DFT results

- Tb2PdAl4Ge2 (I4/mmm), (001) surface: r²SCAN surface energy σ 1.1 J m⁻²
- monoclinic SnGe4O9(110) surface (C2): r²SCAN (remark: may be polar) surface energy σ 1.0 J m⁻²
- realgar (As4S4) (P21/c), (10-4) surface: r2SCAN+rVV10 surface energy σ 0.2 J m⁻²
- Fe2VAl (Fm-3m), (111) surface, no spin: GGA-PBEsol surface energy σ 3.7 J m⁻²
- monoclinic AlMg11Ca(110) surface (C2/m): r²SCAN surface energy σ 0.7 J m⁻²
- quadruple perovskite Mn4Cu3CeO12(310) surface: r²SCAN surface energy σ 1.4 J m⁻²
- tetragonal Sc2TeO6(211) surface (P4_2/mnm): r²SCAN surface energy σ 1.5 J m⁻²
- tetragonal SnHgNa2Te4(021) surface (I-4): r2SCAN+rVV10 surface energy σ 0.3 J m⁻²
- tetragonal Zn2Pd2Sr(112) surface (I4/mmm): r²SCAN surface energy σ 1.0 J m⁻²
- tetragonal PbSrCl2F2(103) surface (P4mm): r²SCAN surface energy σ 0.4 J m⁻²
- tetragonal Ga5PdTm(112) surface (P4/mmm): r²SCAN surface energy σ 0.9 J m⁻²
- orthorhombic IrZrHf(131) surface (Fmmm): r²SCAN surface energy σ 2.0 J m⁻²
- orthorhombic In2PdLa(112) surface (Cmcm): r²SCAN surface energy σ 0.9 J m⁻²
- Nb2H (C222), (111) surface: r2SCAN+rVV10 surface energy σ 2.2 J m⁻²
- monoclinic Sn16SbB7F56(20-1) surface (Cm): r2SCAN+rVV10 surface energy σ 0.2 J m⁻²
- monoclinic Bi4As3S(10-1) surface (Pm): r2SCAN+rVV10 surface energy σ 0.4 J m⁻²